DFT results

K5PdO2Br in P4/mmm, neutral K interstitial, 36-atom cell by BEEF-vdW → total spin moment m_s of the cell 1.001 μB, maximum atom-resolved spin moment 0.020 μB
Sr2SnO4 in Cmce by MACE-MPA-0 (machine-learned potential) → enthalpy of formation -2.5 eV/atom
LaAu4AgGa2 in R-3m, (11-20) surface, thickness t = 6.7 Å by PBEsol → work function 4.3 eV
MnCoGa in I4mm, (100) surface, thickness t = 5.9 Å by r2SCAN → work function 3.8 eV
Zr4C2NO in R-3m, point defect H_i^{0}, supercell size: 32 atoms by r2SCAN → density of states within about 0.4 eV of the Fermi energy 0.288 states/eV per atom
Mn3Co2, (001) thin film, film thickness ca. 9 Å, Miller–Bravais indices {11-21} in the underlying hexagonal lattice by BEEF-vdW (remark: doubtful) → magnetic moment per atom 0.8 μB/atom
LaPtGe3 in P2/m by OFR2 (remark: doubtful) → density of states within about 0.2 eV of the Fermi energy 0.339 states/eV per atom
CoO8Cl2 in R-3, nanosheet, 1-layer slab by HISS → hole effective mass m_h* harmonically averaged over directions 3.289 m_0, maximum atom-resolved spin moment 2.739 μB
Co12Ni3Pd in P-6m2 by r2SCAN → density of states within about 0.4 eV of the Fermi energy 0.774 states/eV per atom, degree of spin polarisation around E_F -70.01 %, maximum atom-resolved spin moment 1.882 μB
Sr2ZnAl3 in Cm, (010) surface, thickness t = 11.7 Å by HSE06 (remark: doubtful: it includes the strain energy of another functional's geometry) → E_surf 0.9 J m-2
Sc2Zr3N4 in P-3m1, point defect Ti_Sc, 1/8 substitution by MS-PBEl → density of states within about 0.4 eV of the Fermi energy 0.371 states/eV per atom, degree of spin polarisation around E_F -6.02 %, maximum atom-resolved spin moment 0.109 μB
RbAuBr4 in P21/c, (001) surface, 4.4 Å film by mBEEF → ionization energy 7.1 eV
Ge2N2O in Cm, point defect Li_Ge, 1/12 substitution by HSE06 → calculated max. energy gap near E_F 1.792 eV, calculated E_LUMO − E_HOMO 1.737 eV, total spin moment m_s of the cell 3 μB, maximum atom-resolved spin moment 0.698 μB
NbV5CoRh in Pmm2 by PET-OMat-S (machine-learned potential) → S-wave velocity of the polycrystalline material 3.422 km/s, Debye temperature Θ_D from the average sound velocity 475.0 K
In5AlP4As2 in Pm, Cd substituting for Al, 1 in 4 by r²SCAN+rVV10 → substitutional energy 1.7 eV
Ba2ZnSi3 in Fmmm, Al substituting for Zn, 1 in 4 by MACE-MPA-0 (machine-learned potential) → substitutional energy 0.3 eV